Simulation summary

[B2GP-PLYP-D3(BJ)//ωB97X-D3(BJ)] gaseous ZnMe2(py), name: dimethyl(pyridine)zinc (remark: not checked against measurements): vertical ionization energy = 8.33 eV, adiabatic ionization energy = 7.31 eV, adiabatic electron affinity = 0.29 eV, anion vertical detachment energy = 0.56 eV
[CCSD(T)//ωB97X-D3(BJ)] gaseous HfF4(NH3), name: amminetetrafluorohafnium (remark: not checked against measurements): vertical ionization energy = 13.27 eV, adiabatic ionization energy (the cation is in loosely held pieces) = 10.53 eV
[ωB97M-V//ωB97X-D3(BJ)] gaseous SnCl4, name: tin tetrachloride (remark: not checked against measurements): vertical ionization energy = 12.17 eV, adiabatic ionization energy = 11.27 eV, vertical electron affinity = 1.24 eV, adiabatic electron affinity = 2.43 eV, anion vertical detachment energy = 3.70 eV
[B2GP-PLYP-D3(BJ)//ωB97X-D3(BJ)] gaseous Hf(OMe)4(NHMe2), name: (dimethylamine)tetramethoxohafnium (remark: not checked against measurements): vertical ionization energy = 9.07 eV
[CCSD(T)//ωB97X-D3(BJ)] gaseous HfF(NH2), name: amidofluorohafnium (remark: not checked against measurements; the spin-orbit correction may lower a closed shell slightly too much): vertical ionization energy = 7.34 eV, adiabatic ionization energy = 7.10 eV, vertical electron affinity = 0.26 eV, adiabatic electron affinity = 0.37 eV
[ωB97M-V//ωB97X-D3(BJ)] gaseous N2O, name: nitrous oxide: vertical ionization energy = 12.79 eV, adiabatic ionization energy = 12.72 eV
[ωB97M-V//ωB97X-D3(BJ)] gaseous Ru(Me-amd)(CO)2, name: dicarbonyl(N,N'-dimethylacetamidinato)ruthenium (remark: not checked against measurements): vertical ionization energy = 7.29 eV, vertical electron affinity = 1.32 eV, adiabatic electron affinity = 1.51 eV, anion vertical detachment energy = 1.79 eV
[ωB97M-V//ωB97X-D3(BJ)] gaseous HfCp2(OH)2, name: bis(cyclopentadienyl)dihydroxohafnium (remark: not checked against measurements): vertical ionization energy = 8.44 eV, adiabatic ionization energy = 7.78 eV
[ωB97M-V//ωB97X-D3(BJ)] gaseous ZnEtF, name: ethylfluorozinc: vertical ionization energy = 10.52 eV
[r²SCAN-D4//ωB97X-D3(BJ)] gaseous PtBr(CO)2, name: bromodicarbonylplatinum (remark: not checked against measurements): vertical ionization energy = 8.61 eV, adiabatic ionization energy = 8.42 eV, vertical electron affinity = 2.30 eV, adiabatic electron affinity = 3.21 eV, anion vertical detachment energy = 3.73 eV
[r²SCAN-D4//ωB97X-D3(BJ)] gaseous LaCp3, name: tris(cyclopentadienyl)lanthanum (remark: not checked against measurements): vertical ionization energy = 7.07 eV, adiabatic ionization energy = 7.06 eV, vertical electron affinity = 0.41 eV, adiabatic electron affinity = 0.62 eV, anion vertical detachment energy = 0.52 eV
[ωB97M-V//ωB97X-D3(BJ)] gaseous Si(SiH3)Cl2, name: dichloro(silyl)silicon (remark: not checked against measurements): vertical ionization energy = 8.12 eV, vertical electron affinity = 1.69 eV, adiabatic electron affinity = 2.55 eV, anion vertical detachment energy = 3.12 eV
[r²SCAN-D4//ωB97X-D3(BJ)] gaseous VBr2, name: vanadium dibromide (remark: not checked against measurements): vertical ionization energy = 9.00 eV, adiabatic ionization energy = 8.57 eV, vertical electron affinity = 1.63 eV, adiabatic electron affinity = 1.75 eV, anion vertical detachment energy = 1.98 eV
[B2GP-PLYP-D3(BJ)//ωB97X-D3(BJ)] gaseous ReO(NMe2), name: (dimethylamido)oxorhenium (remark: not checked against measurements): vertical ionization energy = 7.37 eV, adiabatic ionization energy = 7.28 eV, vertical electron affinity = 0.99 eV, adiabatic electron affinity = 1.24 eV
[r²SCAN-D4//ωB97X-D3(BJ)] gaseous SiH2(thf), name: dihydrido(tetrahydrofuran)silicon (remark: not checked against measurements): vertical ionization energy = 7.17 eV, adiabatic ionization energy = 6.37 eV, adiabatic electron affinity (the anion is in loosely held pieces) = 0.64 eV, anion vertical detachment energy (the anion is in loosely held pieces) = 1.63 eV
[PBE0-D3(BJ)//ωB97X-D3(BJ)] gaseous B(SH)3, name: tris(sulfanyl)borane (remark: not checked against measurements): vertical ionization energy = 9.59 eV, adiabatic ionization energy = 9.44 eV
[B2GP-PLYP-D3(BJ)//ωB97X-D3(BJ)] gaseous SrO, name: strontium monoxide (remark: not checked against measurements): vertical ionization energy = 6.65 eV, adiabatic ionization energy = 6.57 eV, vertical electron affinity = 0.62 eV, adiabatic electron affinity = 0.68 eV, anion vertical detachment energy = 0.70 eV
[PBE0-D3(BJ)//ωB97X-D3(BJ)] gaseous HfCl2(OiPr), name: dichloro(isopropoxo)hafnium (remark: not checked against measurements): vertical ionization energy = 7.29 eV, adiabatic ionization energy = 6.95 eV, vertical electron affinity = 0.79 eV, adiabatic electron affinity = 0.82 eV, anion vertical detachment energy = 0.93 eV
[B2GP-PLYP-D3(BJ)//ωB97X-D3(BJ)] gaseous Ge(SH)4, name: tetrakis(sulfanyl)germane (remark: not checked against measurements): vertical ionization energy = 9.31 eV, adiabatic ionization energy = 8.95 eV, adiabatic electron affinity = 1.01 eV, anion vertical detachment energy = 2.42 eV
[CCSD(T)//ωB97X-D3(BJ)] gaseous SiH(OMe)3, name: trimethoxysilane (remark: not checked against measurements): vertical ionization energy = 10.80 eV, adiabatic ionization energy = 9.94 eV
[ωB97M-V//ωB97X-D3(BJ)] gaseous GeMe3(dmae), name: (2-dimethylaminoethoxy)trimethylgermane (remark: not checked against measurements): vertical ionization energy = 8.32 eV, adiabatic ionization energy = 7.21 eV
[PBE0-D3(BJ)//ωB97X-D3(BJ)] gaseous CdH2, name: cadmium dihydride (remark: not checked against measurements): vertical ionization energy = 10.27 eV, adiabatic ionization energy = 10.00 eV
[ωB97M-V//ωB97X-D3(BJ)] gaseous RuO3F, name: fluorotrioxoruthenium (remark: not checked against measurements; unsure, as CCSD(T) disagrees; the double hybrid and the other functionals disagree): vertical ionization energy = 10.99 eV, adiabatic ionization energy = 10.62 eV, anion vertical detachment energy = 4.02 eV
[CCSD(T)//ωB97X-D3(BJ)] gaseous CHFCl2, name: dichlorofluoromethane: vertical ionization energy = 11.90 eV, adiabatic ionization energy = 11.38 eV
[ωB97M-V//ωB97X-D3(BJ)] gaseous SiH2(OMe), name: dihydrido(methoxo)silicon (remark: not checked against measurements): vertical ionization energy = 7.95 eV, adiabatic ionization energy = 6.89 eV, vertical electron affinity = 0.62 eV, adiabatic electron affinity = 1.38 eV, anion vertical detachment energy = 2.04 eV
[r²SCAN-D4//ωB97X-D3(BJ)] gaseous GeF2(OH)2, name: difluorodihydroxygermane (remark: not checked against measurements): vertical ionization energy = 12.25 eV, adiabatic ionization energy = 11.71 eV, adiabatic electron affinity = 0.87 eV, anion vertical detachment energy = 2.99 eV
[CCSD(T)//ωB97X-D3(BJ)] gaseous MeNHNH2, name: methylhydrazine: vertical ionization energy = 9.46 eV, adiabatic ionization energy = 7.61 eV
[ωB97M-V//ωB97X-D3(BJ)] gaseous Sc(SH), name: (sulfanyl)scandium (remark: not checked against measurements; a ground state's spin is unsure; spin-contaminated): vertical ionization energy = 6.32 eV, adiabatic ionization energy = 6.33 eV, vertical electron affinity = 0.90 eV, adiabatic electron affinity = 1.01 eV
[r²SCAN-D4//ωB97X-D3(BJ)] gaseous WFCl, name: chlorofluorotungsten (remark: not checked against measurements; includes a large, rough spin-orbit shift; a ground state's spin is unsure): vertical ionization energy = 7.92 eV
[r²SCAN-D4//ωB97X-D3(BJ)] gaseous Ru(EtCp)2, name: bis(ethylcyclopentadienyl)ruthenium (remark: an electronic state is unsure): vertical ionization energy = 6.97 eV
[r²SCAN-D4//ωB97X-D3(BJ)] gaseous c-C4H8, name: cyclobutane (remark: this method's mean absolute error is over its lab check's limit): vertical ionization energy = 10.59 eV
[CCSD(T)//ωB97X-D3(BJ)] gaseous SiH3(OCH2CF3), name: (2,2,2-trifluoroethoxy)silane (remark: not checked against measurements): vertical ionization energy = 11.36 eV, adiabatic ionization energy (the cation is in loosely held pieces) = 10.43 eV